Calculated properties

r2SCAN meta-GGA predicts that CaS (P63/mmc, hexagonal) has a sulfur 3p occupation number per atom of 5.4 and a centroid of the occupied S 3p PDOS (E_VBM = 0) of -1.52 eV.

r2SCAN meta-GGA predicts that TiTaB4 (P6/mmm) has a titanium 3d occupation number per atom of 2.9, a band center ε_3d − EF of occupied Ti states of -3.68 eV, a tantalum 5d occupation number per atom of 3.9, a band center ε_5d − EF of occupied Ta states of -4.96 eV, a boron 2p occupation number per atom of 2.5 and a band center ε_2p − EF of occupied B states of -6.22 eV.

r2SCAN+U predicts that FeSnIrO6 (P-31c) has an iridium 5d occupation number per atom of 6.4, a band center ε_5d − EF of occupied Ir states of -4.38 eV, an oxygen 2p occupation number per atom of 5.0 and a band center ε_2p − EF of occupied O states of -3.98 eV.

r2SCAN meta-GGA gives AlPd5Se (P4/mmm, tetragonal) a palladium 4d occupation number per atom of 9.3, a band center ε_4d − EF of occupied Pd states of -3.25 eV, an aluminum 3p occupation number per atom of 1.9, a band center ε_3p − EF of occupied Al states of -4.30 eV, a selenium 4p occupation number per atom of 4.3 and a band center ε_4p − EF of occupied Se states of -5.43 eV.

r2SCAN meta-GGA predicts that InNaSi2O6 pyroxene has an indium 5s occupation number per atom of 0.5, a centroid of the occupied In 5s PDOS (E_VBM = 0) of -5.36 eV, an indium 5p occupation number per atom of 0.7, a centroid of the occupied In 5p PDOS (E_VBM = 0) of -3.59 eV, a silicon 3p occupation number per atom of 0.9 and a centroid of the occupied Si 3p PDOS (E_VBM = 0) of -4.26 eV.

r2SCAN+rVV10 predicts that Tl2Na3I5 (R-3m, rhombohedral) has a thallium 6s occupation number per atom of 2.0, a centroid of the occupied Tl 6s PDOS (E_VBM = 0) of -4.12 eV, a thallium 6p occupation number per atom of 0.9, an iodine 5p occupation number per atom of 5.5 and a centroid of the occupied I 5p PDOS (E_VBM = 0) of -1.65 eV.

r2SCAN meta-GGA gives ScYGdSbO7 (Imma, orthorhombic) an oxygen 2p occupation number per atom of 5.0 and a centroid of the occupied O 2p PDOS (E_VBM = 0) of -2.36 eV.

r2SCAN meta-GGA gives SnZr3O (Cmcm, orthorhombic) a zirconium 4d occupation number per atom of 3.0, a band center ε_4d − EF of occupied Zr states of -2.20 eV, a tin 5s occupation number per atom of 1.3, a band center ε_5s − EF of occupied Sn states of -8.31 eV, a tin 5p occupation number per atom of 3.0 and a band center ε_5p − EF of occupied Sn states of -3.10 eV.

r2SCAN+U+rVV10 predicts that CsFeH3CP2O10 (P21/c, monoclinic) has a cesium 5p occupation number per atom of 6.0, a centroid of the occupied Cs 5p PDOS (E_VBM = 0) of -5.68 eV, an iron 3d occupation number per atom of 5.6, a centroid of the occupied Fe 3d PDOS (E_VBM = 0) of -5.50 eV, a hydrogen 1s occupation number per atom of 0.4 and a centroid of the occupied H 1s PDOS (E_VBM = 0) of -7.70 eV.

r2SCAN meta-GGA predicts that CsThMo2O8Cl (P21/c) has a molybdenum 4d occupation number per atom of 3.4, a centroid of the occupied Mo 4d PDOS (E_VBM = 0) of -3.67 eV, an oxygen 2p occupation number per atom of 4.7, a centroid of the occupied O 2p PDOS (E_VBM = 0) of -1.97 eV, a chlorine 3p occupation number per atom of 5.6 and a centroid of the occupied Cl 3p PDOS (E_VBM = 0) of -0.38 eV.

r2SCAN+U predicts that CsCrV2O7 (P2/c) has a cesium 5p occupation number per atom of 5.9, a centroid of the occupied Cs 5p PDOS (E_VBM = 0) of -6.76 eV, a chromium 3d occupation number per atom of 4.0, a centroid of the occupied Cr 3d PDOS (E_VBM = 0) of -2.16 eV, a vanadium 3d occupation number per atom of 2.9 and a centroid of the occupied V 3d PDOS (E_VBM = 0) of -4.02 eV.

r2SCAN+rVV10 gives AgBiGe2Se6 (C2/c) a silver 4d occupation number per atom of 9.8, a centroid of the occupied Ag 4d PDOS (E_VBM = 0) of -3.49 eV, a bismuth 6s occupation number per atom of 2.0, a centroid of the occupied Bi 6s PDOS (E_VBM = 0) of -10.62 eV, a bismuth 6p occupation number per atom of 2.3 and a germanium 4s occupation number per atom of 1.3.

r2SCAN+rVV10 gives TaP4S4Cl5 (P-1, triclinic) a tantalum 5d occupation number per atom of 3.3, a phosphorus 3p occupation number per atom of 3.1, a sulfur 3p occupation number per atom of 4.3, a chlorine 3p occupation number per atom of 5.3 and a centroid of the occupied Cl 3p PDOS (E_VBM = 0) of -3.07 eV.

r2SCAN meta-GGA predicts that Ru5WY2B2 (P4/mbm, tetragonal) has a boron 2p occupation number per atom of 2.4 and a band center ε_2p − EF of occupied B states of -3.63 eV.

r2SCAN meta-GGA gives PdMnHf2 (Fm-3m, cubic) a hafnium 5d occupation number per atom of 3.0, a band center ε_5d − EF of occupied Hf states of -2.49 eV, a manganese 3d occupation number per atom of 6.0, a band center ε_3d − EF of occupied Mn states of -1.25 eV, a palladium 4d occupation number per atom of 9.1 and a band center ε_4d − EF of occupied Pd states of -4.42 eV.

r2SCAN+rVV10 predicts that K3Np2PuTe6 (C2/m) has a plutonium 5f occupation number per atom of 5.4, a centroid of the occupied Pu 5f PDOS (E_VBM = 0) of -0.80 eV, a tellurium 5s occupation number per atom of 1.7, a centroid of the occupied Te 5s PDOS (E_VBM = 0) of -10.54 eV, a tellurium 5p occupation number per atom of 4.7 and a centroid of the occupied Te 5p PDOS (E_VBM = 0) of -2.15 eV.

r2SCAN meta-GGA predicts that Sc3CoSn (P63/mmc) has a scandium 3d occupation number per atom of 1.9, a band center ε_3d − EF of occupied Sc states of -1.80 eV, a cobalt 3d occupation number per atom of 8.0, a band center ε_3d − EF of occupied Co states of -2.10 eV, a tin 5s occupation number per atom of 1.5 and a band center ε_5s − EF of occupied Sn states of -7.62 eV.

r2SCAN+U predicts that Mn3O5B (P2/m, monoclinic) has a manganese 3d occupation number per atom of 5.1, a centroid of the occupied Mn 3d PDOS (E_VBM = 0) of -3.23 eV, a boron 2p occupation number per atom of 1.0, a centroid of the occupied B 2p PDOS (E_VBM = 0) of -6.02 eV, an oxygen 2p occupation number per atom of 5.1 and a centroid of the occupied O 2p PDOS (E_VBM = 0) of -4.44 eV.

r2SCAN meta-GGA gives Hf2Sc2C3 (C2/m, monoclinic) a scandium 3d occupation number per atom of 1.7, a hafnium 5d occupation number per atom of 2.8, a carbon 2p occupation number per atom of 3.4 and a band center ε_2p − EF of occupied C states of -2.31 eV.

r2SCAN meta-GGA gives Hf4Fe3Cu (P4/mmm) a hafnium 5d occupation number per atom of 3.2, a band center ε_5d − EF of occupied Hf states of -2.30 eV, an iron 3d occupation number per atom of 6.9, a band center ε_3d − EF of occupied Fe states of -1.61 eV, a copper 3d occupation number per atom of 9.6 and a band center ε_3d − EF of occupied Cu states of -3.50 eV.

r2SCAN meta-GGA predicts that In4Rh4Ba3 (I-43m, cubic) has a barium 5p occupation number per atom of 5.9, a band center ε_5p − EF of occupied Ba states of -13.82 eV, a rhodium 4d occupation number per atom of 8.5, a band center ε_4d − EF of occupied Rh states of -2.05 eV, an indium 5s occupation number per atom of 1.4 and a band center ε_5s − EF of occupied In states of -5.51 eV.

r2SCAN meta-GGA predicts that AuPdNiMn (I-4m2, tetragonal) has a manganese 3d occupation number per atom of 5.5, a band center ε_3d − EF of occupied Mn states of -3.03 eV, a nickel 3d occupation number per atom of 8.9, a band center ε_3d − EF of occupied Ni states of -1.48 eV, a palladium 4d occupation number per atom of 9.4 and a band center ε_4d − EF of occupied Pd states of -3.02 eV.

r2SCAN+rVV10 gives VOF3 (Pca21, orthorhombic) a vanadium 3d occupation number per atom of 2.8, a centroid of the occupied V 3d PDOS (E_VBM = 0) of -2.87 eV, an oxygen 2p occupation number per atom of 4.4, a centroid of the occupied O 2p PDOS (E_VBM = 0) of -1.29 eV, a fluorine 2p occupation number per atom of 5.4 and a centroid of the occupied F 2p PDOS (E_VBM = 0) of -2.32 eV.

r2SCAN+rVV10 predicts that In2CaP2 (R-3m, rhombohedral) has an indium 5s occupation number per atom of 1.1, a centroid of the occupied In 5s PDOS (E_VBM = 0) of -6.40 eV, an indium 5p occupation number per atom of 1.8, a phosphorus 3p occupation number per atom of 4.2 and a centroid of the occupied P 3p PDOS (E_VBM = 0) of -3.14 eV.